First-principles data

## tetragonal BaHg2O2Cl2 (P4/mbm), for T = 300 K
r2SCAN results
frequency at 50% cumulative lattice thermal conductivity: 25 1/cm
frequency at 90% cumulative lattice thermal conductivity: 97 1/cm

## orthorhombic RbFe2S3 (Cmcm), for T = 600 K
r2SCAN results
frequency at 50% cumulative lattice thermal conductivity: 75 1/cm
frequency at 90% cumulative lattice thermal conductivity: 193 1/cm

## monoclinic Fe5O8 (C2/m), for T = 300 K
r2SCAN+U results
frequency at 50% cumulative lattice thermal conductivity: 74 1/cm
frequency at 90% cumulative lattice thermal conductivity: 221 1/cm

## cubic Cs2NaVCl6 (Fm-3m), for T = 300 K
r2SCAN+U+rVV10 results
frequency at 50% cumulative lattice thermal conductivity: 36 1/cm
frequency at 90% cumulative lattice thermal conductivity: 191 1/cm

## trigonal CaMg2Sb2 (P-3m1), for T = 300 K
r2SCAN+rVV10 results
frequency at 50% cumulative lattice thermal conductivity: 49 1/cm
frequency at 90% cumulative lattice thermal conductivity: 99 1/cm

## Na3CoO3 (P-1), at 300 K
r2SCAN+U results
frequency at 50% cumulative lattice thermal conductivity: 62 1/cm
frequency at 90% cumulative lattice thermal conductivity: 197 1/cm

## rhombohedral Ba7Pt(BO3)6 (R-3), for T = 600 K
r2SCAN results
frequency at 50% cumulative lattice thermal conductivity: 38 1/cm
frequency at 90% cumulative lattice thermal conductivity: 108 1/cm

## orthorhombic Ca2MgSb2 (Cmc2_1), for T = 300 K
r2SCAN+rVV10 results
frequency at 50% cumulative lattice thermal conductivity: 35 1/cm
frequency at 90% cumulative lattice thermal conductivity: 94 1/cm

## tetragonal MgGeP2 (magnesium germanium diphosphide) (P-4m2), for T = 300 K
r2SCAN results
frequency at 50% cumulative lattice thermal conductivity: 71 1/cm
frequency at 90% cumulative lattice thermal conductivity: 149 1/cm

## tetragonal Ba2AgSbO6 (I4/m), for T = 300 K
r2SCAN results
frequency at 50% cumulative lattice thermal conductivity: 57 1/cm
frequency at 90% cumulative lattice thermal conductivity: 181 1/cm

## MnPt3Se8 (R-3m), at 600 K
r2SCAN+rVV10 results
frequency at 50% cumulative lattice thermal conductivity: 47 1/cm
frequency at 90% cumulative lattice thermal conductivity: 85 1/cm

## Cr2ReO6 (P42/mnm), at 600 K
r2SCAN+U results
frequency at 50% cumulative lattice thermal conductivity: 83 1/cm
frequency at 90% cumulative lattice thermal conductivity: 244 1/cm

## cubic ordered ZnSe0.25S0.75 (P-43m), for T = 600 K
r2SCAN results
frequency at 50% cumulative lattice thermal conductivity: 45 1/cm
frequency at 90% cumulative lattice thermal conductivity: 86 1/cm

## orthorhombic Ba3CoRu2O9 (Cmcm), for T = 600 K
r2SCAN+U results
frequency at 50% cumulative lattice thermal conductivity: 57 1/cm
frequency at 90% cumulative lattice thermal conductivity: 250 1/cm

## orthorhombic BaCoOS (Cmcm), for T = 300 K
r2SCAN results
frequency at 50% cumulative lattice thermal conductivity: 49 1/cm
frequency at 90% cumulative lattice thermal conductivity: 175 1/cm

## monoclinic LaAgSe2 (P2_1/c), for T = 300 K
r2SCAN+rVV10 results
frequency at 50% cumulative lattice thermal conductivity: 27 1/cm
frequency at 90% cumulative lattice thermal conductivity: 101 1/cm